Computed values

| Crystal | Functional | Remark | Thermochemical threshold E_th(0 K) [eV] |
|---|---|---|---|
| gas-phase ion-pair formation e⁻ + IrCp(CO)(N2) → IrCp(N2)⁻ + CO⁺ + e⁻ | r2SCAN-D4//ωB97X-D3(BJ) | not checked against measurements | 15.45 |
| gas-phase dissociative ionization e⁻ + Zn(NEtMe) → Zn⁺ + NEtMe + 2 e⁻ | CCSD(T)//ωB97X-D3(BJ) | not checked against measurements | 9.96 |